Computed values

MgHfSi$_{2}$O$_{7}$ (C2, #5) (+3% uniaxial strain along [010], other dimensions held) was studied in MACE-MPA-0 (machine-learned potential), where its E(ε) − E(0) equals 7.563 meV/atom and its σ$_{uniaxial}$ (tensile > 0) equals 6.731 GPa.

Zr4GeSb7 (Pm) (-0.8% biaxial strain in the (001) plane) was studied in PBEsol, where its DOS within ~0.4 eV of E$_{F}$ equals 0.292 states/eV per atom, its E(ε) − E(0) equals 1.953 meV/atom and its mean biaxial stress (tension positive) equals -1.650 GPa.

Within GFN1-xTB (tight binding), Si$_{3}$Ge$_{8}$C (Pm, #6) is found to have a lowest Γ-point phonon frequency excluding acoustic modes (imaginary reported as negative) of 45.90 cm⁻¹.

Within r2SCAN+rVV10, Co$_{2}$NiCu (I4/mmm, #139) is found to have a magnetic moment per atom of 1.06 μB/atom.

Li$_{3}$SiC$_{2}$ (Imm2, #44) was studied in PET-MAD-S 1.6 (machine-learned potential), where its lowest Γ-point phonon frequency excluding acoustic modes (imaginary reported as negative) equals 61.09 cm⁻¹.

Co$_{3}$NiGeSi$_{3}$ (R3, #146) (+2% biaxial strain in the (0001) plane, other dimensions held) was studied in PBEsol, where its DOS within ~0.2 eV of E$_{F}$ equals 0.402 states/eV per atom and its mean biaxial stress (tension positive) equals 8.979 GPa.

Within SevenNet-l3i5 (machine-learned potential), GaAlO$_{3}$ (Cm, #8) (+2% biaxial strain in the (100) plane) is found to have a mean atomic volume of 10.5 Å^3/atom.

ilmenite-type CoTiO$_{3}$ (-1.5% biaxial strain in the (10-10) plane) was studied in MACE-MPA-0 (machine-learned potential), where its E(ε) − E(0) equals 3.913 meV/atom and its mean biaxial stress (tension positive) equals -3.941 GPa.